Simulation summary

When a copper-on-arsenic substitution in cubic Ag3AsO4 (silver arsenate) in P-43n (1 out of 4) is calculated with GGA-PBEsol, the substitution energy is 4.9 eV.

We ran HSE on the (010) surface of Mn2TiS4 in Cm (8.0 Å film) (remark: doubtful: it includes the strain energy of another functional's geometry) and found that its surface energy is 0.1 J/m2.

We ran GGA-PBEsol on BaCaMo2O8 in I-4 and found that its energy of mixing from BaMoO4 and CaMoO4 in the I41/a structure is 33.07 meV/atom and its highest zone-centre vibration of the computed cell is 891.4 cm⁻¹.

When orthorhombic Cl5Cs2IrO in Cmcm is calculated with r²SCAN+rVV10, the largest spin moment on one atom is 0.840 μB.

We ran r²SCAN on the (110) surface of Rh8Cu in I4/mmm (5.6 Å film) and found that its work function is 5.0 eV.

We ran GGA-PBEsol on a neutral zirconium antisite on the aluminum site in rhombohedral AlCZr2 in R-3m (relative to the pure elements, supercell of 28 atoms) and found that its defect formation energy is 1.0 eV.

When Hf substituting for Ti (site 1 of 3) in TaTi5C4Si2 in P-3m1 (1 in 20) is calculated with GGA-PBEsol, the density of states within about 0.4 eV of the Fermi level is 0.313 states/eV per atom.

When a (100) slab of tetragonal NaRbS in P4/nmm (7.0-Å-thick slab) is calculated with GGA-PBEsol, the ionization energy is 3.7 eV.

When an aluminum-on-mercury substitution in triclinic CdHgMg2Se4 in P1 (1 out of 4) is calculated with HSE, the calculated widest gap near the Fermi level is 1.933 eV and the calculated gap between filled and empty levels is 0.000 eV.

We ran TM on a neutral copper-site vacancy in cubic Cu3O4Sr in Pm-3n (32-atom supercell) and found that its density of states within about 0.4 eV of the Fermi level is 0.380 states/eV per atom.

We ran HSE on Te substituting for Sb in NaMgSb in P4/nmm (1 in 16) and found that its calculated widest gap near the Fermi level is 1.521 eV and its calculated gap between filled and empty levels is 0.000 eV.

When a neutral bismuth-site vacancy in orthorhombic BiNi2Y5 in Fmmm (32-atom supercell) is calculated with GGA-PBEsol, the density of states within about 0.4 eV of the Fermi level is 1.063 states/eV per atom.